Calculated properties

GGA-PBEsol run on MgPd5Al4 (space group No. 123), -3% (100) biaxial strain finished: volume = 14 Å³/atom
MS-B86bl run on Hf3Sn2 (space group No. 127) finished: volume = 22 Å³/atom